Simulation summary

Compound; Space group; Case; Theory; Remark; Defect formation enthalpy ΔH_f [eV]
Ga4YLa3; #123; neutral v_{La} defect (14-fold site), 32-atom cell, from the pure elements; r²SCAN+SOC; doubtful: it includes the strain energy of another functional's geometry; 2.52